First-principles data

According to r²SCAN, CaCu4In (F-43m) has a D(E_F) of 0.45 per eV per atom.
At the r2SCAN+rVV10 level, SbSCl (Pnma) shows an average Bader volume of Sb of 20.9 Å³, an average Bader volume of S of 25.7 Å³ and an average Bader volume of Cl of 29.2 Å³.